DFT results

## hafnium molybdenum tungsten oxide (Hf2MoWO10) (space group Cm, #8)
vdW-DF-cx results
remark: doubtful: it includes the strain energy of another functional's geometry
energy of mixing from HfMoO5 and HfWO5 in the Pm structure: 0.628 meV/atom